DFT results

Crystal  Symmetry  System  Functional  Calculated E_gap [eV]
MoTi₃Si₄  Pmmm, orthorhombic  -3% (001) biaxial strain  HSE06  0.00
SnNbS₂Se₂  R3m, rhombohedral  at a pressure of 3 GPa  HSE06+D3(BJ)  0.00
InSrPbSbO₆  F-43m, cubic  -  LDA  1.34
ordered Mg₀.₂₅Cd₀.₇₅S₀.₇₅Te₀.₂₅  P3m1, trigonal  -  PBEsol  0.00
MgLa2HfO6  R-3  on the lattice of MgLa2GeO6  GW (G0W0 from HSE06)  7.01
NbAlO₄  P2₁2₁2, orthorhombic  -  HSE06  3.79
TiMoSe₄  C2/m, monoclinic  -  r2SCAN+rVV10  0.00
AuFe₄Hf₅  P4/mmm, tetragonal  -  HSE06  0.00
ZrSeTe  I2₁2₁2₁, orthorhombic  under uniaxial strain of +1% in the [010] direction, other dimensions fixed  HSE06  1.76
AgCuY₂Se₄  C2/m, monoclinic  C2/m-ordered, unlike-pair fraction 100%  HSE06  2.13
MnGe₂  P4/mmm, tetragonal  (100)-layered antiferromagnetic order  TM  0.00
ordered HfSn₀.₅Si₀.₅O₄  Imm2, orthorhombic  -  HSE06@PBE  4.41
C38H22  P21/c  -  HSE06+D3  1.94
In₂Pd₄Zr₃  P-3m1, trigonal  at a pressure of 3 GPa  HSE06  0.00
GeSbTe₃  R3m, rhombohedral  +4.5% (0001) biaxial strain, out-of-plane dimension fixed  LDA  0.00
NaLi2AcP2  P-3m1  -0.8% uniaxial strain along [0001]  HSE12  1.69
Mg₂Li₉GeO₃  P-3m1, trigonal  -  HSE06  0.00
AlFeCo₇Ta₃  P3m1, trigonal  -  r2SCAN  0.00
Sr₂Mg₂SiGa  P2₁/m, monoclinic  -  OFR2  0.00
IrLa₄O₇  C2/m, monoclinic  at a pressure of 2 GPa  vdW-DF-cx  0.00
HfCdN₂  P3m1, trigonal  -  vdW-DF-C09  1.07
ScLiCs₂Cl₆  Fm-3m, cubic  -  evGW@r2SCAN  8.54
Fe7Si  I4/mmm  -  HSE03  0.00
Sn2PN3  P21  -  HSE06  0.48